Calculated properties

rev-vdW-DF2 predicts that V_Sn in free-standing monolayer SnS (puckered) (remark: an unsure charge correction; such values missed their lab check) has a transition level (2+/0) above E<sub>v</sub> of -0.28 eV, a transition level (2+/0) below E<sub>c</sub> of 1.79 eV and a defect level ε(+2/0) with respect to the vacuum level of -5.07 eV.
r2SCAN with HSE06 band edges gives interstitial C in Al<sub>7</sub>BN<sub>8</sub> in Cm, #8 (ordered alloy) (remark: a lower state may be missing; the host's gap may be too narrow) a transition level (2+/0) above E<sub>v</sub> of 2.60 eV, a transition level (2+/0) below E<sub>c</sub> of 2.48 eV, an acceptor level (0/1-) above E<sub>v</sub> of 3.54 eV, an acceptor level (0/1-) below E<sub>c</sub> of 1.54 eV, a double acceptor level (1-/2-) above E<sub>v</sub> of 3.90 eV and a double acceptor level (1-/2-) below E<sub>c</sub> of 1.18 eV.
HSE06 + a hydrogenic model with r2SCAN's band mass predicts that a Sb-for-Si substitution in C40 MoSi<sub>2</sub> (remark: an unsure finite-size correction; this method missed its lab check) has a donor level (1+/0) above E<sub>v</sub> of 0.54 eV and a donor level (1+/0) below E<sub>c</sub> of 0.00 eV.
rev-vdW-DF2 predicts that N<sub>2</sub>-for-Se substitution in a suspended 2H-WSe<sub>2</sub> monolayer (remark: the same atoms are lower as another defect; such values missed their lab check) has a donor level (1+/0) above E<sub>v</sub> of 0.13 eV, a donor level (1+/0) below E<sub>c</sub> of 1.47 eV, a defect level ε(+1/0) with respect to the vacuum level of -5.19 eV, an acceptor level (0/1-) above E<sub>v</sub> of 1.57 eV, an acceptor level (0/1-) below E<sub>c</sub> of 0.03 eV and a defect level ε(0/-1) with respect to the vacuum level of -3.75 eV.
r2SCAN+rVV10 + SOC gives intralayer interstitial Pt in free-standing monolayer MoS<sub>2</sub> (2H phase) (remark: the same atoms are lower as another defect; such values missed their lab check) a double donor level (2+/1+) above E<sub>v</sub> of -0.27 eV, a double donor level (2+/1+) below E<sub>c</sub> of 2.00 eV, a defect level ε(+2/+1) with respect to the vacuum level of -6.39 eV, a donor level (1+/0) above E<sub>v</sub> of 0.75 eV, a donor level (1+/0) below E<sub>c</sub> of 0.98 eV and a defect level ε(+1/0) with respect to the vacuum level of -5.38 eV.
HSE06 hybrid DFT gives a N-for-O substitution in InGaZnO<sub>4</sub> in P2/m, #10 (no cation disorder, O site with first shell of 3 In + 1 Zn at mean distance 2.12 Å, net spin moment 0 μB in charge state +5 and 1 μB in charge state +4) (remark: it has rearranged away from the named sites; an unsure charge correction) a transition level (5+/4+) above E<sub>v</sub> of 0.21 eV and a transition level (5+/4+) below E<sub>c</sub> of 2.81 eV.
dielectric-dependent range-separated hybrid r2SCAN predicts that K_ad on free-standing ML InSe (remark: depends on the cell's size; such values missed their lab check) has an acceptor level (0/1-) above E<sub>v</sub> of 3.30 eV, an acceptor level (0/1-) below E<sub>c</sub> of -0.13 eV and a defect level ε(0/-1) with respect to the vacuum level of -3.64 eV.
HSE06 hybrid DFT gives interstitial Pt in 4H-SiC (lowest-energy configuration for each charge state) (remark: not checked against measurements) a donor level (1+/0) above E<sub>v</sub> of 1.07 eV, a d(E<sub>T</sub> − E<sub>V</sub>)/dp, +1/0 level of 4 meV/GPa and a shift per unit pressure of the (+1/0) trap depth measured from the conduction band edge, E<sub>C</sub> − E<sub>T</sub> of -1 meV/GPa.
r2SCAN+rVV10 + SOC gives substitutional Co on the Se site in freestanding 2H-MoSe<sub>2</sub> monolayer (remark: such values missed their lab check) a donor level (1+/0) above E<sub>v</sub> of 0.22 eV, a donor level (1+/0) below E<sub>c</sub> of 1.24 eV, a defect level ε(+1/0) with respect to the vacuum level of -5.26 eV, an acceptor level (0/1-) above E<sub>v</sub> of 1.34 eV, an acceptor level (0/1-) below E<sub>c</sub> of 0.12 eV and a defect level ε(0/-1) with respect to the vacuum level of -4.14 eV.
r2SCAN+rVV10 + SOC predicts that interstitial Mo inside the layer of free-standing Janus 2H-MoSSe monolayer (remark: the same atoms are lower as another defect; such values missed their lab check) has an acceptor level (0/1-) above E<sub>v</sub> of 1.70 eV, an acceptor level (0/1-) below E<sub>c</sub> of -0.10 eV, a defect level ε(0/-1) with respect to the vacuum level of -4.12 eV, a double acceptor level (1-/2-) above E<sub>v</sub> of 2.10 eV, a double acceptor level (1-/2-) below E<sub>c</sub> of -0.50 eV and a defect level ε(-1/-2) with respect to the vacuum level of -3.72 eV.
HSE06 hybrid DFT gives an oxygen divacancy in sinoite (Si<sub>2</sub>N<sub>2</sub>O) (lowest-energy configuration for each charge state) (remark: not checked against measurements) an acceptor level (0/1-) above E<sub>v</sub> of 5.19 eV, a d(E<sub>T</sub> − E<sub>V</sub>)/dp, 0/-1 level of 22 meV/GPa and a shift per unit pressure of the (0/-1) trap depth measured from the conduction band edge, E<sub>C</sub> − E<sub>T</sub> of 36 meV/GPa.
HISS gives Zr on Hf's site next to a vacancy of O in monoclinic HfO2 in P21/c (on the O site with 4 Hf neighbours at a mean 2.20 Å, net spin 0 μB at charge 0 and 1 μB at charge -1) (remark: this method missed its lab check) an acceptor level (0/1-) above E<sub>v</sub> of 5.87 eV and an acceptor level (0/1-) below E<sub>c</sub> of 0.71 eV.
HSE06 hybrid DFT gives a complex of a Sn-for-Si substitution and an O vacancy in quartz (SiO<sub>2</sub>) in P3<sub>2</sub>21, #154 (overall spin moment 1 μB when the defect charge is +1, 0 μB when it is 0) (remark: one charge is never the lowest (negative U)) a donor level (1+/0) above E<sub>v</sub> of 1.81 eV and a donor level (1+/0) below E<sub>c</sub> of 6.01 eV.
DD-RSH-CAM gives Ga on Ba's site in rhombohedral BaTiO3 in R3m (remark: this method missed its lab check) a transition level (1+/1-) above E<sub>v</sub> of 3.75 eV and a transition level (1+/1-) below E<sub>c</sub> of 1.55 eV.
r2SCAN meta-GGA predicts that O_i defect in amorphous In-Ga-Zn oxide, cation ratio In:Ga:Zn = 4:1:1 (at a site where it rests at charge 0 as a peroxide ion, with O bonded to Ga at 1.94 Å, Zn at 2.11 Å, In at 2.47 Å, and O bonded to In at 2.25 Å, In at 2.29 Å) (remark: a learned potential made the glass; not checked against measurements, and a related check on crystals missed; one site in one model) has a transition level (0/2-) above E<sub>v</sub> of 0.68 eV.
DD-RSH-CAM predicts that interstitial P in alpha-Al2O3 in R-3c (remark: a lower state may be missing; not converged with the cell's size; the host's gap may be too wide; this method missed its lab check) has a transition level (1-/3-) above E<sub>v</sub> of 8.21 eV and a transition level (1-/3-) below E<sub>c</sub> of 1.77 eV.